Within r²SCAN, InHf2SbS6 in P-31m is found to have a heat of formation of -1.2 eV per atom. Ra5Hg4Sb2 in P-3m1 was studied in r2SCAN+D4 (remark: the magnetic order is undecided), where its maximum local magnetic moment equals 0.03 Bohr magnetons, its μ0M equals 0.02 T and its Fermi-level spin polarization magnitude equals 18 %. Within r²SCAN, LiCo6Ge6 in P6/mmm is found to have a total magnetic moment per atom of 0.0 μ_B/atom. Within r²SCAN, a LaSc3O5(130) slab in Cmcm is found to have an electron work function of 2.5 eV. HfZrOs4Si2 in P4/mmm was studied in HSE, where its computed Eg (direct) equals 1.19 eV and its computed band gap with SOC equals 0.95 eV. Mn3O2(TeO3)2 in C2 was studied in r2SCAN+rVV10 (remark: the magnetic order is undecided), where its total magnetic moment per atom equals 0.2 μ_B/atom. a CaPtSi(210) slab in P213 (slab: large) was studied in the study of adsorption in BEEF-vdW (on RPBE's structures), where its BEEF-vdW ensemble spread of the H* binding energy equals 0.13 eV, its BEEF-vdW ensemble spread in ΔE_ads(CO) equals 0.24 eV and its σ_BEEF-vdW(ΔE_ads(H) − ΔE_ads(CO)) equals 0.31 eV. Cd6(SH)S5Cl in P21/m was studied in HSE06+D3, where its cell volume per atom equals 24 A^3/atom. Interstitial Cu in YAlO3 in Pnma was studied in r2SCAN, against HSE06's band edges, where its donor ionization energy equals 1.59 eV, its EA − EV equals 6.11 eV and its energy separation between the deepest defect level and the nearest band edge equals 1.97 eV. Within HSE, Cs2K7Sb3 in P-3m1 is found to have a computed Eg (direct) of 1.65 eV and a computed band gap with SOC of 1.48 eV. MnFe5Al6 in Cmmm was studied in r2SCAN, from the Fermi surface, where its average plasma frequency equals 2.83 eV. Ti2V4C5 in C2/m was studied in r²SCAN, where its heat of formation equals -0.8 eV per atom. Within HSE, Rb2PtP2 in Cmcm is found to have a computed Eg (direct) of 1.54 eV and a computed band gap with SOC of 1.41 eV. Within HSE, ordered Hg0.5Zn0.5SnP2 in I-4 is found to have a computed Eg (direct) of 1.06 eV, a computed band gap with SOC of 1.02 eV, a density ρ of 5.42 g/cm³ and a formation energy ΔEcp relative to the most competing phases of 7 meV per atom. an Y4Hf6Ga2N5(101) slab in C2/m was studied in GGA-PBEsol, where its surface formation energy equals 1.8 J/m2. a B8 MgTe(11-24) slab was studied in r2SCAN+rVV10, where its ionization potential equals 5.3 eV. Na6Ba2SrTe6 in R-3 was studied in GGA-PBEsol, where its elastic shear modulus equals 14 GPa and its tensile modulus equals 35 GPa. Within r2SCAN for the defects, against the other code's G0W0 band edges, α-PbO2-type GeO2 is found to have a p-type pinning level above the G0W0 valence band edge of 1.39 eV and an E_CBM(G0W0) − EF at the n-type doping limit of -1.12 eV. PrAcAl2O6 in R32 was studied in HSE (remark: 4f levels left out), where its computed band gap equals 5.2 eV. Within r²SCAN, Fe2NiRhAs8 in P-1 is found to have an elastic shear modulus of 92 GPa and a tensile modulus of 223 GPa. Within r2SCAN+rVV10, MgIn2SnAs4 in I-42m is found to have a heat of formation of -0.4 eV per atom. Within r2SCAN+rVV10, a Pt2AgCd(10-17) slab in R-3m is found to have a surface formation energy of 1.4 J/m2. Within HSE06 with spin-orbit coupling, Rb2BiSbTe4 in R-3m is found to have a minimum direct gap minus fundamental gap from HSE06 with spin-orbit coupling of 0.30 eV and a HSE06 energy gap without minus with spin-orbit interaction of 0.48 eV. Within the study of adsorption in HSE06+D4 (starting from r2SCAN's structures), an epsilon1-Cu3Ge(001) slab is found to have a ΔE_ads of S (HSE06-D4) of -0.95 eV. Experiment gives MgSe (phase not stated) a formation enthalpy of -272.9 kJ/mol. MgSe in Cmmm was studied in r²SCAN, where its heat of formation equals -1.4 eV per atom. Within r²SCAN, OsIr in Pmma is found to have a density ρ of 22.52 g/cm³, a formation energy ΔEcp relative to the most competing phases of 37 meV per atom, an E_coh per atom of 7.60 eV per atom and a DOS at EF of 0.77 per eV per atom. Cu2HfO4 in I41/a was studied in r2SCAN+U, where its cell volume per atom equals 10 A^3/atom. Within HSE, ordered GeTe0.5Se0.5 in R3m is found to have a computed Eg (direct) of 1.01 eV and a computed band gap with SOC of 0.35 eV. La4IrCu2Si3HBr in P3m1 was studied in r²SCAN, where its heat of formation equals -0.9 eV per atom. Within r2SCAN+rVV10, a P4O6(010) slab in P21/m is found to have a surface formation energy of 0.1 J/m2. Within r²SCAN, PtTi9O20 in P21212 is found to have a cell volume per atom of 10 A^3/atom. Cd3AsI3 in Cmc21 was studied in r2SCAN+rVV10, where its heat of formation equals -0.5 eV per atom.